## orthorhombic ZrRuP(0 0 1) surface in Pnma, d_slab = 7.3 Å
r²SCAN+rVV10 results
work function: 3.5 eV

## monoclinic W3Ge2Si4(1 0 0) surface in C2/m, d_slab = 6.0 Å
RPBE results
density of states within about 0.2 eV of the Fermi level: 0.393 states/eV per atom

## monoclinic ordered Sn0.2Ge0.8Te(0 1 0) surface in Cm, d_slab = 6.3 Å
DFT (PBEsol) results
remark: doubtful: the cell's symmetry or starting geometry may have kept it from a lower structure
mean distance to the nearest neighbour: 2.703 Å
distance between the film's outermost nuclei: 4.289 Å
shortest distance between two atoms: 2.563 Å

## zinc blende Si0.5Ge0.5(1 1 0) surface, slab thickness 5.9 Å, H-passivated
DFT (PBEsol) results
distance between the film's outermost nuclei other than H: 3.878 Å
shortest distance between two atoms other than H: 2.390 Å